Simulation summary

formula & system & theory & remark & infrared band strength per cell, summed over the two in-plane axes [km/mol] \\
\hline
hydroxylated (101) face of α-cristobalite SiO$_2$ with 4.9 OH nm⁻² present as single silanols & band of the O-H stretch of weakly hydrogen-bonded OH bonded to Si (one mode per cell) at the reacting site before the step Si-O-H* + HfCl4 → Si-O-HfCl3* + HCl (earlier: SiCl4 binds at O-H and loses Cl as HCl, then H2O replaces the grafted group's Cl with OH, releasing HCl (three times)), simulation cell of 1.6 nm² & DFT-PBEsol & not checked against measurements; rough, from few k-points & 310 \\